Calculated properties

ωB97M-V/SMD//B3LYP-D4 gives the second transition state in the aqueous cleavage of the Si-Si bond of SiH(OH)-Si on an edge of a ten-atom cage cut from silicon and capped with H, as on a (100) face (a cluster model of silicon) by NH2O⁻ (3 further explicit waters, etchant at 1 mol/L, associative path; at this point: Si-Si breaks) a bond order (Wiberg) of the Si–Si linkage to the departing fragment of 0.10, an IAO atomic charge at the Si centre of 1.20 e and an IAO partial charge of the leaving silicon atom of -0.41 e.

ωB97M-V/SMD//B3LYP-D4 predicts that the second transition state in the aqueous cleavage of the Si-Si bond of SiF2-Si on an edge of a ten-atom cage cut from silicon and capped with H, as on a (100) face (a cluster model of silicon) by acid hydrolysis with H3O⁺ (3 further explicit waters, etchant at 1 mol/L, associative path; at this point: H transfer) has a bond order (Wiberg) of the Si–Si linkage to the departing fragment of 0.91, an IAO atomic charge at the Si centre of 1.20 e and an IAO partial charge of the leaving silicon atom of -0.03 e.

ωB97M-V/SMD//B3LYP-D4 predicts that the second transition state in the aqueous cleavage of the Si-Si bond of Si(OH)3-Si(SiH3)2GeH3 (a cluster model of SiGe) by HF (3 further explicit waters, etchant at 1 mol/L, associative path; at this point: Si-Si breaks) has a bond order (Wiberg) of the Si–Si linkage to the departing fragment of 0.25, an IAO atomic charge at the Si centre of 1.91 e and an IAO partial charge of the leaving silicon atom of -0.50 e.

ωB97M-V/SMD//B3LYP-D4 predicts that the first transition state in the aqueous cleavage of the Si-Si bond of SiH3-SiH3 (a cluster model of silicon) by HF (2 further explicit waters, etchant at 1 mol/L, associative path; at this point: Si-F forms and 2 H transfers) has a bond order (Wiberg) of the Si–Si linkage to the departing fragment of 0.81, an IAO atomic charge at the Si centre of 0.70 e, an IAO partial charge of the leaving silicon atom of 0.19 e and a WBI of the forming Si–F bond of 0.34.

ωB97M-V/SMD//B3LYP-D4 predicts that the second transition state in the aqueous oxidation of the Si-Si bond of SiH(OH)-SiH2 in the ring SiH(OH)(SiH2)3 (a cluster model of amorphous silicon) by H2O2 (3 further explicit waters, etchant at 1 mol/L, multistep oxidation; at this point: Si-O forms, Si-Si breaks, O-O breaks and 4 H transfers) has a bond order (Wiberg) of the Si–Si linkage to the departing fragment of 0.70, an IAO atomic charge at the Si centre of 0.90 e and an IAO partial charge of the leaving silicon atom of 0.10 e.

ωB97M-V/SMD//B3LYP-D4 predicts that the second intermediate (Int2) in aqueous OH⁻ cleavage of the Si-Si bond in the Si(SiH3)3-SiH3 silicon cluster model (3 further explicit waters, etchant at 1 mol/L, associative path; at this point: with the bond broken and a new group on the center) has a bond order (Wiberg) of the Si–Si linkage to the departing fragment of 0.37, an IAO atomic charge at the Si centre of 0.39 e, an IAO partial charge of the leaving silicon atom of -0.08 e and a Wiberg bond index (WBI) for the new Si-O bond of 0.53.

ωB97M-V/SMD//B3LYP-D4 predicts that the first intermediate formed when OH⁻ cleaves the Si-Si bond of SiH2(SiH3)-SiH3 (a cluster model of silicon) in aqueous solution (1 further explicit water, etchant at 1 mol/L, associative path; at this point: adduct) has a bond order (Wiberg) of the Si–Si linkage to the departing fragment of 0.95, an IAO atomic charge at the Si centre of 0.57 e, an IAO partial charge of the leaving silicon atom of 0.29 e and a Wiberg bond index (WBI) for the new Si-O bond of 0.43.

ωB97M-V/SMD//B3LYP-D4 gives the second transition state in the aqueous oxidation of the Si-Si bond of SiHF-Si on an edge of a ten-atom cage cut from silicon and capped with H, as on a (100) face (a cluster model of silicon) by H2O2 with HF (3 further explicit waters, etchant at 1 mol/L, its parts already together, multistep oxidation; at this point: Si-O forms, Si-Si breaks, O-O breaks and H transfer) a bond order (Wiberg) of the Si–Si linkage to the departing fragment of 0.70, an IAO atomic charge at the Si centre of 0.94 e and an IAO partial charge of the leaving silicon atom of -0.03 e.

ωB97M-V/SMD//B3LYP-D4 gives the first transition state in the aqueous cleavage of the Si-Si bond of SiH2(OH)-SiH3 (a cluster model of silicon) by HF with H3O⁺ (3 further explicit waters, etchant at 1 mol/L, its parts already together, associative path; at this point: Si-F forms and 3 H transfers) a bond order (Wiberg) of the Si–Si linkage to the departing fragment of 0.97, an IAO atomic charge at the Si centre of 0.84 e, an IAO partial charge of the leaving silicon atom of 0.36 e and a WBI of the forming Si–F bond of 0.20.

ωB97M-V/SMD//B3LYP-D4 gives the intermediate in the aqueous cleavage of the Si-Si bond of SiF3-SiH2SiH3 (a cluster model of silicon) by HF (3 further explicit waters, etchant at 1 mol/L, associative path; at this point: adduct) a bond order (Wiberg) of the Si–Si linkage to the departing fragment of 0.89, an IAO atomic charge at the Si centre of 1.70 e and an IAO partial charge of the leaving silicon atom of 0.10 e.

ωB97M-V/SMD//B3LYP-D4 gives aqueous SiF3-SiH2SiH3 (before any attack on the bond shown by the dash) a bond order (Wiberg) of the Si–Si linkage to the departing fragment of 0.93, an IAO atomic charge at the Si centre of 1.70 e, an IAO partial charge of the leaving silicon atom of 0.14 e, an ε_HOMO of -10.475 eV and a LUMO level (possibly a diffuse orbital) of 0.855 eV.

ωB97M-V/SMD//B3LYP-D4 gives the second intermediate in the aqueous cleavage of the Si-Si bond of SiH2(NH2)-SiH3 (a cluster model of silicon-rich nitride) by F⁻ (3 further explicit waters, etchant at 1 mol/L, associative path; at this point: adduct) a bond order (Wiberg) of the Si–Si linkage to the departing fragment of 0.95, an IAO atomic charge at the Si centre of 0.88 e, an IAO partial charge of the leaving silicon atom of 0.32 e and a Wiberg bond index (WBI) for the new Si-F bond of 0.42.

ωB97M-V/SMD//B3LYP-D4 predicts that the second intermediate in the aqueous oxidation of the Si-Si bond of Si(OH)3-Si(SiH3)3 (a cluster model of silicon) by peracetic acid (3 further explicit waters, etchant at 1 mol/L, multistep oxidation; at this point: adduct) has a bond order (Wiberg) of the Si–Si linkage to the departing fragment of 0.82, an IAO atomic charge at the Si centre of 1.54 e and an IAO partial charge of the leaving silicon atom of -0.26 e.

ωB97M-V/SMD//B3LYP-D4 gives the first transition state in the aqueous oxidation of the Si-Si bond of SiF3-SiH2CH3 (a cluster model of carbon-doped silicon) by peracetic acid (3 further explicit waters, etchant at 1 mol/L, multistep oxidation; at this point: Si-O forms and H transfer) a bond order (Wiberg) of the Si–Si linkage to the departing fragment of 0.91, an IAO atomic charge at the Si centre of 1.62 e, an IAO partial charge of the leaving silicon atom of 0.56 e and a WBI of the forming Si–O bond of 0.28.

ωB97M-V/SMD//B3LYP-D4 predicts that the first intermediate formed when HF2⁻ cleaves the Si-Si bond of SiH(SiH3)2-SiH3 (a cluster model of silicon) in aqueous solution (1 further explicit water, etchant at 1 mol/L, associative path; at this point: adduct) has a bond order (Wiberg) of the Si–Si linkage to the departing fragment of 0.97, an IAO atomic charge at the Si centre of 0.33 e, an IAO partial charge of the leaving silicon atom of 0.35 e and a Wiberg bond index (WBI) for the new Si-F bond of 0.24.

ωB97M-V/SMD//B3LYP-D4 predicts that the second saddle point on the aqueous H2O2 oxidation pathway of the Si-Si bond of Si(SiH3)(OH)2-SiH3, a silicon cluster model (6 further explicit waters, etchant at 1 mol/L, multistep oxidation; at this point: Si-O forms, Si-Si breaks, O-O breaks and H transfer) has a bond order (Wiberg) of the Si–Si linkage to the departing fragment of 0.70, an IAO atomic charge at the Si centre of 1.26 e and an IAO partial charge of the leaving silicon atom of 0.28 e.